Computed values

With r2SCAN+rVV10, we obtain for Sr6N2Te3 [I4/mmm] a percent change in lattice parameter a per 1% change in volume of 0.32 and a percentage change in lattice constant c for a volume change of 1% of 0.37.
With r2SCAN meta-GGA, we obtain for SrP8N14 [Cmcm] a percent change in lattice parameter a per 1% change in volume of 0.26, a percentage b-axis strain at 1% volumetric strain of 0.28 and a percentage change in lattice constant c for a volume change of 1% of 0.46.
With r2SCAN+rVV10, we obtain for tellurium dioxide [Pmc2_1] a percent change in lattice parameter a per 1% change in volume of 0.11, a percentage b-axis strain at 1% volumetric strain of 0.43 and a percentage change in lattice constant c for a volume change of 1% of 0.47.
Calculations on Mo3Al8 [C2/m] with r2SCAN meta-GGA yield a percent change in lattice parameter a per 1% change in volume of 0.33, a percentage b-axis strain at 1% volumetric strain of 0.31 and a percentage change in lattice constant c for a volume change of 1% of 0.35.
With r2SCAN meta-GGA, we obtain for Pb3Zr2TiO9 [Cm] a percent change in lattice parameter a per 1% change in volume of 0.51, a percentage b-axis strain at 1% volumetric strain of 0.29 and a percentage change in lattice constant c for a volume change of 1% of 0.21.
Calculations on Ba4ZrTi3O12 [I4mm] with r2SCAN meta-GGA yield a percent change in lattice parameter a per 1% change in volume of 0.24 and a percentage change in lattice constant c for a volume change of 1% of 0.52.
With r2SCAN meta-GGA, we obtain for ordered ZnGe0.5Si0.5N2 [I-4] a percent change in lattice parameter a per 1% change in volume of 0.34 and a percentage change in lattice constant c for a volume change of 1% of 0.32.
Calculations on α-gadolinium sesquisulfide with r2SCAN meta-GGA yield a percent change in lattice parameter a per 1% change in volume of 0.42, a percentage b-axis strain at 1% volumetric strain of 0.25 and a percentage change in lattice constant c for a volume change of 1% of 0.33.
Calculations on Y2In [P6_3/mmc] with r2SCAN meta-GGA yield a percent change in lattice parameter a per 1% change in volume of 0.30 and a percentage change in lattice constant c for a volume change of 1% of 0.39.
With r2SCAN meta-GGA, we obtain for Ti5CuSb2 [I4/mcm] a percent change in lattice parameter a per 1% change in volume of 0.29 and a percentage change in lattice constant c for a volume change of 1% of 0.41.
With r2SCAN meta-GGA, we obtain for LaAu [Pnma] a percent change in lattice parameter a per 1% change in volume of 0.46, a percentage b-axis strain at 1% volumetric strain of 0.32 and a percentage change in lattice constant c for a volume change of 1% of 0.21.
Calculations on Au2Al [Pnma] with r2SCAN meta-GGA yield a percent change in lattice parameter a per 1% change in volume of 0.32, a percentage b-axis strain at 1% volumetric strain of 0.45 and a percentage change in lattice constant c for a volume change of 1% of 0.23.
Calculations on tetragonal indium monotelluride with r2SCAN+rVV10 yield a percent change in lattice parameter a per 1% change in volume of 0.41 and a percentage change in lattice constant c for a volume change of 1% of 0.18.
Calculations on Ca5Ge3 [I4/mcm] with r2SCAN meta-GGA yield a percent change in lattice parameter a per 1% change in volume of 0.27 and a percentage change in lattice constant c for a volume change of 1% of 0.46.
Calculations on BaAl2(P2O7)2 [P-1] with r2SCAN meta-GGA yield a percent change in lattice parameter a per 1% change in volume of 0.26, a percentage b-axis strain at 1% volumetric strain of 0.22 and a percentage change in lattice constant c for a volume change of 1% of 0.47.
With r2SCAN meta-GGA, we obtain for stannite Cu2HgSnSe4 [I-42m] a percent change in lattice parameter a per 1% change in volume of 0.33 and a percentage change in lattice constant c for a volume change of 1% of 0.34.
With r2SCAN meta-GGA, we obtain for CuGa2AsSe2 [I-4m2] a percent change in lattice parameter a per 1% change in volume of 0.34 and a percentage change in lattice constant c for a volume change of 1% of 0.33.
With r2SCAN+rVV10, we obtain for CdGa4Sb4S [R3m] a percent change in lattice parameter a per 1% change in volume of 0.34 and a percentage change in lattice constant c for a volume change of 1% of 0.32.
Calculations on Ca2Pd3Ge [R-3m] with r2SCAN meta-GGA yield a percent change in lattice parameter a per 1% change in volume of 0.36 and a percentage change in lattice constant c for a volume change of 1% of 0.27.
With r2SCAN+rVV10, we obtain for CuIn2AsTe2 [I-4m2] a percent change in lattice parameter a per 1% change in volume of 0.34 and a percentage change in lattice constant c for a volume change of 1% of 0.32.
Calculations on Ag2HgGeSe2S2 [Fmm2] with r2SCAN+rVV10 yield a percent change in lattice parameter a per 1% change in volume of 0.44, a percentage b-axis strain at 1% volumetric strain of 0.27 and a percentage change in lattice constant c for a volume change of 1% of 0.29.
Calculations on Y3NiAl3Ge2 [P-62m] with r2SCAN meta-GGA yield a percent change in lattice parameter a per 1% change in volume of 0.38 and a percentage change in lattice constant c for a volume change of 1% of 0.25.
With r2SCAN meta-GGA, we obtain for KNaTeO3·3H2O [P31c] a percent change in lattice parameter a per 1% change in volume of 0.31 and a percentage change in lattice constant c for a volume change of 1% of 0.37.
Calculations on Zn4InGaO7 [P6_3/mmc] with r2SCAN meta-GGA yield a percent change in lattice parameter a per 1% change in volume of 0.34 and a percentage change in lattice constant c for a volume change of 1% of 0.33.
With r2SCAN meta-GGA, we obtain for Bi2Nb3S6 [P6_3/mcm] a percent change in lattice parameter a per 1% change in volume of 0.32 and a percentage change in lattice constant c for a volume change of 1% of 0.36.
Calculations on hexagonal YGaO3 [P6_3cm] with r2SCAN meta-GGA yield a percent change in lattice parameter a per 1% change in volume of 0.43 and a percentage change in lattice constant c for a volume change of 1% of 0.14.
With r2SCAN meta-GGA, we obtain for B2AsP [I-42d] a percent change in lattice parameter a per 1% change in volume of 0.34 and a percentage change in lattice constant c for a volume change of 1% of 0.33.
Calculations on Ca3(BO3)As [P63/mmc] with r2SCAN meta-GGA yield a percent change in lattice parameter a per 1% change in volume of 0.25 and a percentage change in lattice constant c for a volume change of 1% of 0.50.
With r2SCAN meta-GGA, we obtain for BaZnSn [P63/mmc] a percent change in lattice parameter a per 1% change in volume of 0.26 and a percentage change in lattice constant c for a volume change of 1% of 0.48.
Calculations on Ge2Te3 [P-31m] with r2SCAN+rVV10 yield a percent change in lattice parameter a per 1% change in volume of 0.16 and a percentage change in lattice constant c for a volume change of 1% of 0.68.
Calculations on BiInTe [Pnma] with r2SCAN+rVV10 yield a percent change in lattice parameter a per 1% change in volume of 0.05, a percentage b-axis strain at 1% volumetric strain of 0.00 and a percentage change in lattice constant c for a volume change of 1% of 0.94.
With r2SCAN meta-GGA, we obtain for Gd2ReO5 [P4/n] a percent change in lattice parameter a per 1% change in volume of 0.25 and a percentage change in lattice constant c for a volume change of 1% of 0.49.